crystal & symmetry & case & theory & remark & density of states within about 0.2 eV of the Fermi level [states/eV per atom] \\
\hline
CaCu2GaGe & Imm2 & - & DFT-LDA & - & 0.393 \\
MgMo4Ir5(101) slab & P4/mmm, #123 & d_slab = 11.0 Å & r2SCAN+rVV10 & - & 0.745 \\
Ti2NbB4 & Immm, #71 & - & r²SCAN & - & 0.285 \\
La2Ni3Ge(11-20) slab & P-6m2, #187 & d_slab = 6.1 Å & r2SCAN+rVV10 & - & 1.100 \\
WPd4(001) slab & I4/m, #87 & d_slab = 5.7 Å & WC & - & 0.929 \\
LaPtGe3 & P2/m & (100) surface, 12.7 Å film & GGA-PBEsol & - & 0.447 \\
YRhGe(110) slab & Pnma, #62 & d_slab = 9.1 Å & MVS & doubtful: the cells may differ in a second way, such as a distortion that only some of them made, so their differences needn't come from the stated change & 0.667 \\
Ti2Nb3N5 & C2/m & - & GGA-PBEsol & - & 0.440 \\